{"formula": "Pd4CuIn3", "sg": "P4/mmm, no. 123", "xc": "DFT-r2SCAN", "volume [Å³ per atom]": 16}
{"formula": "MgHfBi", "sg": "Fmmm, no. 69", "xc": "DFT-r2SCAN", "volume [Å³ per atom]": 24}